TPSS gives rhombohedral NaBe<sub>2</sub>Zn<sub>2</sub>P<sub>3</sub> in R3m (R3m site ordering, fraction of unlike pairs = 67%) (remark: doubtful: it includes the strain energy of another functional's geometry) an energy relative to the R-3m order with 67% unlike pairs of -31.40 meV/atom.